Simulation summary

* InSb (No. 216), Sc_In at the (111) intrinsic stacking fault, in the q = 0 charge state: r2SCAN (VASP) Bader charge on Sc at the site closest to the fault plane 1.6 e, d_min(Sc–Sb) at the site closest to the fault plane 2.851 angstrom, distance of the Sc atom from its nominal position when occupying the site nearest the fault plane 0.03 angstrom, QTAIM charge of Sc at a site remote from the fault 1.6 e, d_min(Sc–Sb) far from the fault 2.848 angstrom, off-site shift Δr(Sc) at a site remote from the fault 0.01 angstrom